formula, symmetry, theory, theoretical electronic band gap [eV]
Ge1 O4 Sr2, "Ama2, orthorhombic", hybrid DFT (HSE06), 4.98